First-principles data

| Formula | Symmetry | Case | Theory | Remark | Valence band maximum below the vacuum level [eV] |
|---|---|---|---|---|---|
| BiSbSe2Te | R3m | 2D sheet, 1-layer-thick film | HSE03 | doubtful: the run may have ended in a false, metastable or unconverged electronic or spin state | 5.90 |
| BiSbSeTe2 | R3m | 2D sheet, layer count 2 | r²SCAN+rVV10 | doubtful | 4.65 |
| Mg3CdO4 | C2/m | (010) facet, 7.7 Å thick layer | PBE0@PBE | - | 6.19 |
| GaAlPSb | R3m | (11-20) facet, 8.3 Å thick layer | WC | - | 5.05 |
| PbBrI | R3m | 2D sheet, layer count 3 | LDA | doubtful | 6.67 |
| SnSi2 | I41/amd | (101) surface, 12.0 Å film, hydrogen-capped | PBE | - | 4.35 |
| AgCuBr2 | R3m | (11-20) facet, 4.2 Å thick layer | PBE | - | 5.02 |
| 3C-SiC | - | (110) facet, d_slab = 6.2 Å, hydrogen termination | HSE06@PBE | - | 5.77 |